Computed values

PBEsol run on RuSeTe (P213), neutral ruthenium-on-tellurium antisite defect (Ru(Te)), 24-atom cell finished: net spin magnetisation per cell = 1.985 Bohr magnetons, max. atomic spin moment m_s = 0.946 Bohr magnetons